{"compound": "aminated monoclinic HfO2(001), with 3.8 bridging NH2 and 3.8 bridging OH per nm²", "system": "surface Hf atom (bonded to 5 O, and to O of the adsorbate; 1.4 Å below the adsorbate-free surface's top heavy atom) beside reacted CoCp(CO)2 (turned into C7H7CoNO2 (with NH2 from the slab, on Hf)), coverage 0.95 per nm²", "method": "HSE06 ΔSCF on r2SCAN+rVV10 geometries", "remark": "its lab check passed, but had no case like this; the surface is metastable, as it has a lower form; its calibration, in a metal, may not carry over; other products may be lower; less sure, as electrons probably drifted into a level that the hole pulls down; less sure for a transition metal in a compound", "core-level Hf 4f7/2 binding energy (from the vacuum level of the adsorbate-free surface, calibrated to one measured line) [eV]": 20.78}